Simulation summary

formula	space group	case	method	remark	result
4H-SiC	P6₃mc	defect pair of a missing Si atom and substitutional vanadium on the Si site, 4H polytype, charge -2, spin 1/2, on the hexagonal site of Si and the quasi-cubic site of Si, about C1 symmetry, nucleus: Si with 4 C at 1.82 to 1.91 Å, 1.82 Å from the atom with the most spin	PBEsol on HSE06 geometries	the ground state is unsure	net unpaired spin inside the atomic Voronoi polyhedron 0.009 electrons
Nb on Hf's site near the interface of amorphous HfO2 on amorphous SiO2	-	0.2 Å into the amorphous HfO2 from interface 2, at a site bonded to 7 O, Fermi level at the VBM of amorphous HfO2, against bcc Nb and hcp Hf	HSE	one site in one model; not converged with the cell's size; a hybrid's energy for a metal is a doubtful reference; not checked against measurements	defect formation energy in charge state -1 7.28 eV; defect formation energy in charge state -2 12.02 eV
clean monoclinic ZrO₂(001) surface	-	etch step Cl2(g) → Cl (on 1 O and 2 Zr) + Cl (on 1 Zr) (Cl2 breaking its Cl-Cl bond), in-plane cell area of 1.07 nm²	r2SCAN+rVV10	the surface is metastable, as it has a lower form	ZPE correction to E_ads (before reaction) 0.02 eV
gaseous CdBr2	-	name: cadmium dibromide	binary-encounter-Bethe (BEB) theory on G0W0 levels//ωB97X-D3(BJ)	this method missed its lab check	peak electron-impact TICS 12.8 Å²
Si(111), with one F on each top Si atom	-	-	r2SCAN+rVV10	an idealized termination; a thin slab's edges, which may be those of its other face	valence band maximum relative to the vacuum level -6.69 eV
HfO₂ (amorphous, 6.7 surface F per nm²)	-	F atom (bonded to 4 Hf of the surface) of reacted NF3 (split into NO (with O from the slab, with no bond to the surface) and 3 × F (on Hf)), surface coverage 0.84 nm⁻²	r2SCAN+rVV10	one small patch, and a learned potential made the glass; the surface is metastable, as it has a lower form; other products may be lower	shortest F–Hf bond length to the surface 2.16 Å; maximum F–Hf bond distance to the substrate 2.72 Å; z coordinate relative to the highest non-hydrogen atom of the slab without adsorbate -3.5 Å
wz-GaN:Sr,Hf with 8.33% Sr and 8.33% Hf as percentages of all cation sites	-	stress-free, Ga₄₀Sr₄Hf₄N₄₈ SQS supercell, one configuration, monodomain	r2SCAN+rVV10	not checked against measurements	stiffness matrix element C11 288 GPa; stiffness matrix element C12 131 GPa; stiffness matrix element C13 105 GPa; stiffness matrix element C33 297 GPa; stiffness matrix element C44 77 GPa
GaP	-	Kᵢ center	r²SCAN	-	potassium Bader net charge at a total defect charge of +1 0.59 e
H2 adsorbed on Al-terminated θ-CuAl2(001) precovered with 21.9 H per nm²	-	1.46 nm² cell	r2SCAN+rVV10//rev-vdW-DF2	the same calculation in rev-vdW-DF2 missed its lab check on clean surfaces; a stray imaginary mode, so a lower structure may lie near	surface binding energy of the adsorbate, E_b (negative if bound) -0.03 eV; change in adsorption energy relative to the clean surface (positive = weaker binding) 0.02 eV
corundum (Al₂O₃)	-	Irᵢ center, charge +2, spin 1/2, about Ci symmetry, nucleus: Al with 6 O at 1.81 to 2.09 Å, 2.87 Å from the atom with the most spin, mean of 2 alike	HSE	the isotropic part lacks core polarization	smallest-magnitude principal value of the ²⁷Al hyperfine tensor -1.71 MHz; intermediate-magnitude principal component of A(²⁷Al) -3.51 MHz; largest-magnitude principal component of A(²⁷Al) -3.86 MHz
bare Ru(0001)	-	Ru atom (bonded to H and 6 C, and to 3 Ru of the surface) of intact adsorbed RuCp2, coverage 0.99 per nm²	PBEsol ΔSCF on r2SCAN+rVV10 geometries	its lab check passed, but had no case like this; partly dissociated, with a bond stretched by over 18%; less sure for a transition metal in a compound	binding energy of the Ru 3d5/2 photoemission line (zero at the Fermi level, calibrated using one measured line) 279.88 eV; Ru 3d5/2 binding energy shift relative to the substrate peak -0.11 eV
dissociation of adsorbed SiH₃CH₃ into adsorbed SiH₂CH₃ and H on the C-covered, Si-terminated Mo₃Si(110) surface (11.1 C nm⁻²)	-	A = 1.35 nm²	r2SCAN+rVV10//rev-vdW-DF2	the same calculation in rev-vdW-DF2 missed its lab check on clean surfaces' barriers; the surface itself rearranges; the layer rearranges into a lower form than its reference; the layer has a lower arrangement that the search missed; counts from the reactant's rearranged layer; may include a further rebuilding of the surface	E_TS − E(separately adsorbed products) 1.26 eV
Nb3Al	Pm-3n	free-standing 1.76 nm thick (100) film, 13 atomic layers, both faces Al/Nb-terminated	PBEsol on rescaled r2SCAN geometries	this method missed its lab check on elements' work functions	Φ 4.28 eV
wurtzite-phase Al₀.₆₇Sc₀.₃₃N(0001) layer between two platinum (111) contacts held at the same potential	-	8 cation planes thick, ordered alloy with zigzag chains of the rarer cation, fcc Pt strained to fit the film, abrupt single-domain model, with 1 N removed and 1 O added for each outermost cation at its top interface, polarized toward the top interface	TASK on r2SCAN+rVV10 geometries	the same calculation in HSE06 missed its lab check; a band edge is near the Fermi level in r2SCAN+rVV10, so carriers may spill into the film	conduction-band offset from the electrode Fermi level (P away from the interface) 2.03 eV; electron Schottky barrier height with polarization pointing toward the interface 0.12 eV; Schottky barrier for holes Φ_Bp (P away from the contact) 1.44 eV; Schottky barrier for holes Φ_Bp (P toward the contact) 3.35 eV
amorphous In-Ga oxide (In:Ga = 2:1)	-	O atom (neighbours Ga at 1.81 Å (which has 4 O), Ga at 1.91 Å (5 O), In at 2.18 Å (7 O); 3.74 Å from the defect) at an O vacancy holding one H (charge -1; as H on metal; the missing O was bonded to 1 In and 2 Ga; nearest metals In at 1.7 Å, Ga at 1.9 Å, Ga at 2.4 Å, In at 3.2 Å and Ga at 3.4 Å)	HSE06 ΔSCF on r2SCAN geometries	not checked against measurements; a learned potential made the glass; it may ionize in a larger cell; metals trap two of the electrons, and in HSE06 such forms are almost never as stable as charge +1; without the cell's charged background, about 0.2 eV higher per unit of positive charge	ΔE_B(O 1s) with respect to the pristine-film O average 0.02 eV
gas-phase addition MoO2(acac)2 + BH3 → MoH(O)(BH2O)(acac)2	-	acac: acetylacetonate	ωB97M-V//ωB97X-D3(BJ)	not checked against measurements	Δ_rH(298 K) -68.3 kJ/mol; molar Gibbs energy change on reaction at 100 °C and a pressure of 1 bar -13.7 kJ/mol; molar Gibbs energy change on reaction at 200 °C and a pressure of 1 bar 1.3 kJ/mol; molar Gibbs energy change on reaction at 300 °C and a pressure of 1 bar 16.3 kJ/mol; molar Gibbs energy change on reaction at 400 °C and a pressure of 1 bar 31.1 kJ/mol
AlN(10-10), with one NH2 on each top Al and one H on each top N	-	band of the N-H stretch of hydrogen-bonded NH bonded to three Al (one mode per cell) at the reacting site before the step N-H* + N-Hf(NH2)3* → (N)2Hf(NH2)2* + NH3 (earlier: HfCl4 binds at N-H and loses Cl as HCl, then NH3 replaces the grafted group's Cl with NH2, releasing HCl (three times)), 0.9 nm² cell	r2SCAN+rVV10	-	harmonic vibrational frequency 3183 1/cm; harmonic wavenumber with deuterium substituted for hydrogen 2326 1/cm
the reaction AlH(CH3)2* → AlH(CH3)* + CH3* on Al-terminated Al3Ta(110) precovered with 17.9 Ta per nm²	-	1.4 nm² cell	r2SCAN+rVV10//rev-vdW-DF2	the same calculation in rev-vdW-DF2 missed its lab check on clean surfaces' barriers; it may split as it lands; the barrier may be too high, as the path starts above the reactants' lowest state; further bonds break past the saddle	transition-state energy relative to the adsorbed reactant 0.31 eV
ordered Mg₀.₅Zn₀.₅Se	P4̄m2	Li_{Mg} center, alloy with ordered site occupancies	DD-RSH-CAM	this method missed its lab check	highest stable charge state 1 e; lowest stable charge state -1 e
cleavage of SiH₃CH₃* into SiH₂CH₃* + H* on a NbSi₂(101̄2) slab terminated by Si and pre-covered by 3.9 N(CH₃)₂ per nm²	-	A = 1.53 nm²	harmonic transition-state theory on RPBE//rev-vdW-DF2	the layer rearranges into a higher form than its reference, and a lower one may exist; any barrier to entering the layer is left out	log10(s_r) at 300 °C, with s_r the reactive sticking coefficient without blocking by the layer -13.6
cubic Y2O3	Ia-3	Zn on Y's site, on the Y site with 6 O neighbours at a mean 2.28 Å, net spin 1 μB at charge 0 and 0 μB at charge -1	r²SCAN	the same atoms are lower as another defect; from an extrapolated curve; such values missed their lab check	energy released on relaxing charge state 0 from the equilibrium geometry of charge state -1 to its own 0.64 eV; Huang–Rhys factor S for relaxation in charge state 0 from the geometry of charge state -1 16
NbN(100), initially unterminated, after 1.3 N/nm² were exchanged for 3 Cl each	-	cell area 0.78 nm²	rev-vdW-DF2//r2SCAN+rVV10	-	electron work function 5.41 eV; change in work function from the unmodified surface 1.85 eV
amorphous In-Zn-O with In:Zn = 2:1	-	O atom (bonded to 3 In and 1 Zn at 2.03 to 2.48 Å), no defects, quench #8	HSE06 on r2SCAN geometries	such values missed their lab check; a learned potential made the glass	electric quadrupole coupling constant C_Q of the O-17 nucleus 2.73 MHz
amorphous Ga-Zn-O with Ga:Zn = 5:1	-	O atom (bonded to 2 Ga and 1 Zn at 1.86 to 1.93 Å), no defects, quench #7	HSE06 on r2SCAN geometries	such values missed their lab check; a learned potential made the glass	electric quadrupole coupling constant C_Q of the O-17 nucleus 5.69 MHz
amorphous Ga-Zn-O with Ga:Zn = 1:5	-	O atom (bonded to 1 Ga and 2 Zn; 3.60 Å from the defect) at an O vacancy holding two H (charge +2; as one H on metal and a hydroxyl; the missing O was bonded to 1 Ga and 3 Zn; nearest metals Ga at 1.7 Å, Zn at 2.1 Å, Zn at 2.1 Å, Zn at 2.3 Å and Zn at 3.4 Å)	r²SCAN	not checked against measurements; a learned potential made the glass; without the cell's charged background, about 0.2 eV higher per unit of positive charge; with the core hole its sign may differ	initial-state O 1s core-level shift (CLS) from the mean O binding energy in the defect-free film -0.10 eV; O 1s binding energy shift in the initial-state approximation, relative to the same atom without the defect 0.08 eV
gas-phase conversion of Ta(CH₃)₂Cl₂I to Ta(CH₃)Cl₂I₂ via protonolysis by HI with release of CH₄	-	-	ωB97X-D3(BJ)	-	new Ta–I bond length in the first product 2.62 Å; MBO of the newly formed Ta–I bond in product 1 1.22; Hirshfeld charge q(Ta) in the first product 0.51 e; interatomic distance R(H-C) of the newly created bond in the second product 1.10 Å; Mayer bond order (MBO) of the newly formed H–C bond in the second product 1.00
the reaction SiH3OCH3* → SiH2OCH3* + H* on Si-terminated HfSi(210) (axes b < c < a)	-	-	RPBE//rev-vdW-DF2	not checked against measurements	ΔE of reaction with adsorbates at infinite separation 0.04 eV
cassiterite (SnO₂)	-	Mo_{Sn} center, charge +1, spin 1/2, about D2h symmetry, nucleus: O with 3 Sn at 2.06 Å, 3.61 Å from the atom with the most spin, mean of 4 alike	PBEsol on HSE06 geometries	-	¹⁷O hyperfine coupling (A_xx + A_yy + A_zz)/3 0.01 MHz; electron–nuclear dipolar coupling constant T for ¹⁷O (A∥ = A_iso + 2T) 0.17 MHz; nuclear quadrupole coupling constant of ¹⁷O 6.59 MHz; net unpaired spin inside the atomic Voronoi polyhedron 0.001 electrons
(001)-oriented polar orthorhombic Hf₀.₅Zr₀.₅O₂ (space group Pca2_1) between short-circuited (110)-oriented molybdenum electrodes	-	8 cation planes thick, ordered alloy, bcc Mo strained to fit the film, abrupt single-domain model, polarization counted from cubic fluorite, with Zr in place of all the outermost cations at its top interface, polarized away from the top interface	TASK on r2SCAN+rVV10 geometries	the same calculation in HSE06 missed its lab check	conduction-band offset from the electrode Fermi level (P away from the interface) 2.13 eV; electron Schottky barrier height with polarization pointing toward the interface 1.81 eV; Schottky barrier for holes Φ_Bp (P away from the contact) 3.20 eV; Schottky barrier for holes Φ_Bp (P toward the contact) 3.53 eV
uncovered (111) face of rhodium	-	band of the rock of CH3 bonded to In (the 3rd highest in wavenumber of 3 such; 2 modes per cell) at the reacting site after the step InMe3 → InMe2* + Me*, simulation cell of 1.0 nm²	r2SCAN+rVV10	such values missed their lab check in r2SCAN+rVV10; the product may have lower forms	lower end of the band's harmonic frequency range 615 1/cm; position of the band's highest-lying mode in the harmonic approximation 624 1/cm
Fe on Hf's site in free-standing monolayer 1T-HfS2	-	-	dielectric-dependent range-separated hybrid r2SCAN	a charge is only barely stable; such values missed their lab check	(0/+) charge transition level above the VBM 0.36 eV; (0/+) charge transition level below the CBM 2.70 eV; (+1/0) transition level referenced to vacuum -7.14 eV
a Ga vacancy near the interface of Al2O3 on Ga-terminated GaAs(001)	-	3.2 Å into the GaAs from interface 1, the upper cation-terminated (001) face of GaAs against Al2O3, at a site bonded to 4 As	HSE	one site in one model; the defect moves or rebonds away from this site	net spin magnetic moment in charge state +2 1 Bohr magnetons; R_min(As-As) across the vacancy (charge +2) 2.55 Å; Hirshfeld spin population of the most spin-polarized atom, As, charge state +2 0.21 Bohr magnetons